First-principles data

InGaZnO4 (space group P2/m), Fe on Ga's site, Ga and Zn ordered in rows, charge 0, spin 5/2, about Cs symmetry, nucleus: O with 1 Ga at 1.87 Å, 2 Zn at 1.98 Å and 1 Fe at 2.17 Å, 2.17 Å from the atom with the most spin | r2SCAN on HSE06 geometries (remark: the sign means little, as η is near 1) | ¹⁷O nuclear quadrupole coupling e²Qq/h: -2.49 MHz
methyl-terminated amorphous SiO₂ with residual OH (2.8 Si-CH₃ and 1.4 OH per nm²), a model of SiOCH, reaction C8H18O3P* + H2 → OctPO3H2 + H* at a full inhibitor layer of octylphosphonic acid (bound by OctPO3H2 + OH* → PC8H18O3* + H2O; 0.7 per nm²), in-plane cell area 1.45 nm², pressure of the gas 10 Pa | transition-state theory on optB88-vdW//r2SCAN+rVV10 (remark: r2SCAN+rVV10 missed its lab check on layers' densities and losses; one patch of a glass that a learned potential made; the slab may have a lower form) | log10 k in s⁻¹ for the product desorption step at 250 °C: 10.9
a free-standing (011) film of 12 cation layers cut from monoclinic (P21/c) Hf0.5Zr0.5O2, Hf and Zr in alternate planes, bare | r2SCAN+rVV10 (remark: the same calculation in HSE06 missed its lab check; the k-mesh can miss a band edge) | ionization energy from the bulk VBM averaged over both surfaces: 6.31 eV
Mo(CO)₆ adsorbed on fluorinated monoclinic HfO₂(001) with 7.6 bridging F per nm², molecular adsorbate, areal density 0.95 nm⁻² | r2SCAN+rVV10 (remark: one of several forms of this termination; the surface is metastable, as it has a lower form) | energy cost of deforming the surface to its adsorbed geometry: 0.13 eV | adsorbate deformation energy: 0.04 eV | interaction energy between the deformed adsorbate and the deformed surface: -1.15 eV | nonlocal dispersion contribution to the adsorption energy: -0.51 eV